Computed values

With r2SCAN, we obtain for orthorhombic AlTlSiO4 in Pnma (remark: without LO-TO splitting) a top zone-centre optical mode of 1148 1/cm. With r²SCAN+rVV10, we obtain for triclinic As2OS2 in P1 (remark: without LO-TO splitting) a top zone-centre optical mode of 740 1/cm. With r²SCAN+rVV10, we obtain for orthorhombic ZnBaS2 in Pnma (remark: without LO-TO splitting) a top zone-centre optical mode of 371 1/cm. Calculations on cubic AlMg22La6 in Fm-3m with r2SCAN (remark: without LO-TO splitting) yield a top zone-centre optical mode of 303 1/cm. With r²SCAN+U, we obtain for rhombohedral ZrCoF6 in R-3 (remark: without LO-TO splitting) a top zone-centre optical mode of 640 1/cm. With r2SCAN, we obtain for K2H2Se in C2/c (remark: has imaginary modes; without LO-TO splitting) a top zone-centre optical mode of 4239 1/cm. With r2SCAN, we obtain for monoclinic K2C2O4·H2O in C2/c (remark: without LO-TO splitting) a top zone-centre optical mode of 3375 1/cm. With r²SCAN+U, we obtain for cubic VNbF6 in Fm-3m (remark: has imaginary modes; without LO-TO splitting) a top zone-centre optical mode of 603 1/cm. With r²SCAN+U, we obtain for rhombohedral TiFe3Bi3BaO12 in R3 (remark: without LO-TO splitting) a top zone-centre optical mode of 758 1/cm. Calculations on L12 SnNi3 with r2SCAN (remark: without LO-TO splitting) yield a top zone-centre optical mode of 261 1/cm. Calculations on orthorhombic V3CP in Cmcm with r2SCAN (remark: without LO-TO splitting) yield a top zone-centre optical mode of 749 1/cm. Calculations on Mg3CdS4 in P-43m with r2SCAN (remark: without LO-TO splitting) yield a top zone-centre optical mode of 340 1/cm. Calculations on trigonal FeBi2O6 in P321 with r²SCAN+U (remark: has imaginary modes; without LO-TO splitting) yield a top zone-centre optical mode of 595 1/cm. Calculations on tetragonal CrGeWO6 in P4_2nm with r²SCAN+U (remark: without LO-TO splitting) yield a top zone-centre optical mode of 841 1/cm. With r2SCAN, we obtain for hexagonal ScBa3B9O18 in P6_3/m (remark: has imaginary modes; without LO-TO splitting) a top zone-centre optical mode of 1552 1/cm. With r²SCAN+rVV10, we obtain for wurtzite CdSe in P6_3mc (remark: without LO-TO splitting) a top zone-centre optical mode of 188 1/cm.